formula & space group & case & theory & remark & result & expt. \\
\hline
ordered Ga$_{0.375}$Al$_{0.625}$As & P3m1, No. 156 & -2.4% (11$\bar{2}$0) biaxial strain & PBE & - & m$_h$* (harmonic average over directions) 0.211 m_e; strain energy E$_s$ 12.05 meV per atom; direction-averaged in-plane stress σ$_{ip}$ (positive for tension) -3.392 GPa & - \\
Pb2ZrTiO6 & P4mm & -3% biaxial strain in the (100) plane, other dimensions held & PBEsol & - & m$_h$* (harmonic average over directions) 0.470 m_e; strain energy E$_s$ 23.98 meV per atom; direction-averaged in-plane stress σ$_{ip}$ (positive for tension) -9.863 GPa & - \\
ordered Sr$_{0.5}$Ca$_{0.5}$O & P$\bar{6}$m2, No. 187 & under uniaxial strain of -1% in the [1$\bar{1}$00] direction & PBE & - & m$_h$* (harmonic average over directions) 0.811 m_e & - \\
Al1 Ga1 S3 & Cm, No. 8 & - & PBEsol+D3 & doubtful & m$_h$* (harmonic average over directions) 1.042 m_e & - \\
ordered Ga$_{0.5}$Al$_{0.5}$BN$_2$ & Cm, No. 8 & -1% (100) biaxial strain & r2SCAN & - & m$_h$* (harmonic average over directions) 0.742 m_e; strain energy E$_s$ 3.414 meV per atom; direction-averaged in-plane stress σ$_{ip}$ (positive for tension) -6.268 GPa & - \\
anatase TiO2 & I41/amd & +0.8% biaxial strain in the (100) plane & r2SCAN & - & m$_h$* (harmonic average over directions) 1.489 m_e; strain energy E$_s$ 1.242 meV per atom; direction-averaged in-plane stress σ$_{ip}$ (positive for tension) 2.442 GPa & unstrained TiO2 (anatase, I41/amd): hole mass = 0.8 m_e \\
O9 Pb2 Sr1 Ti3 & Amm2, No. 38 & keeping the Ba$_2$SrTi$_3$O$_9$ lattice & PBEsol & - & m$_h$* (harmonic average over directions) 0.715 m_e & - \\
Cd1 Hg1 Te3 Zn1 & Imm2, No. 44 & - & PW91 & - & m$_h$* (harmonic average over directions) 0.094 m_e & - \\
cubic PbZrO3 & Pm-3m & - & PBE & doubtful & m$_h$* (harmonic average over directions) 1.641 m_e & - \\
Ba2PbSn3O9 & P4/mmm & +2% uniaxial strain along [100] & PBE & doubtful & m$_h$* (harmonic average over directions) 1.158 m_e & - \\
zinc sulfate (ZnSO$_4$) & F$\bar{4}$3m, No. 216 & under 4.5 GPa & PBEsol & doubtful & m$_h$* (harmonic average over directions) 8.528 m_e & - \\
CaIn2Se4 & Aem2 & - & PBE & doubtful & m$_h$* (harmonic average over directions) 0.952 m_e & - \\
Al2 Ga2 O8 Si1 & C2/m, No. 12 & under uniaxial strain of +0.8% in the [100] direction & PBEsol & - & m$_h$* (harmonic average over directions) 3.506 m_e; strain energy E$_s$ 0.250 meV per atom; σ (uniaxial, tension positive) 1.274 GPa & - \\
ordered AlIn$_{0.5}$Ga$_{0.5}$O$_3$ & R3, No. 146 & under 2 GPa & PBEsol & doubtful & m$_h$* (harmonic average over directions) 1.825 m_e & - \\
Se8 Sn7 Zn1 & Cm, No. 8 & - & rev-vdW-DF2 & doubtful & m$_h$* (harmonic average over directions) 0.184 m_e & - \\
carbon dioxide (CO$_2$) & P6$_2$22, No. 180 & under 9 GPa & LDA & doubtful & m$_h$* (harmonic average over directions) 1.524 m_e & - \\
ordered Zr$_{0.25}$Ti$_{0.75}$O$_2$ & P$\bar{4}$m2, No. 115 & -1.2% (110) biaxial strain & PBE & doubtful & m$_h$* (harmonic average over directions) 2.693 m_e & - \\
aluminum nitride (AlN) & - & under uniaxial strain of -0.8% in the [11$\bar{2}$0] direction & PBE+D3(BJ) & - & m$_h$* (harmonic average over directions) 0.623 m_e; strain energy E$_s$ 0.643 meV per atom; σ (uniaxial, tension positive) -2.497 GPa & - \\
MgZn3SSe3 & Pm & +2% biaxial strain in the (001) plane & r2SCAN & - & m$_h$* (harmonic average over directions) 0.371 m_e; strain energy E$_s$ 3.893 meV per atom; direction-averaged in-plane stress σ$_{ip}$ (positive for tension) 1.371 GPa & - \\
Al1 Ga2 Lu1 O6 & Cm, No. 8 & - & PBEsol & - & m$_h$* (harmonic average over directions) 0.901 m_e & - \\
Ga1 O3 Sc1 & R3c, No. 161 & under uniaxial strain of -3% in the [0001] direction & GLLB-SC & - & m$_h$* (harmonic average over directions) 1.084 m_e & - \\
Al1 Ga1 O3 & R3c, No. 161 & -1% (0001) biaxial strain & PW91 & - & m$_h$* (harmonic average over directions) 1.447 m_e & - \\
ordered Cd$_{0.5}$Mg$_{0.5}$Te & P3m1, No. 156 & -0.8% (0001) biaxial strain & GLLB-SC & - & m$_h$* (harmonic average over directions) 0.361 m_e & - \\
Al1 B1 N2 & Pmm2, No. 25 & under 1 GPa & rev-vdW-DF2 & doubtful & m$_h$* (harmonic average over directions) 1.062 m_e & - \\